- (2×1)-reconstructed Si(100) surface with each dimer atom capped by a single F, etch step (*Si)CF3 + F2(g) → *SiF + CF4(g) (F2 breaking the last C-Si back bond; once the site has reacted with 2 F2; C in place of the reacting Si atom), 1.18 nm² supercell: HSE06-D3(BJ)//r²SCAN+rVV10 (remark: its k-points omit Γ, so the gap may be too wide; may include the relief of strain in an etched pit) calculated gap of the thin slab with its surface states (after the step, with any gaseous product gone) 2.03 eV, highest occupied level of the slab (after the step, with any gaseous product gone, relative to vacuum) -7.21 eV, lowest unoccupied level of the slab (after the step, with any gaseous product gone, relative to vacuum) -5.18 eV